We ran PBEsol on Au3La [P4/mmm, #123] and found that its lowest optical phonon at the zone centre (negative if imaginary) is 34.90 cm⁻¹. We ran PBEsol on CoCu [P-6m2, #187] (+2% strain along [11-20], no Poisson relaxation) and found that its mean distance to the nearest neighbour is 2.473 Å, its shortest distance from Co to its first shell of neighbours is 2.473 Å and its longest distance from Co to its first shell of neighbours is 2.542 Å.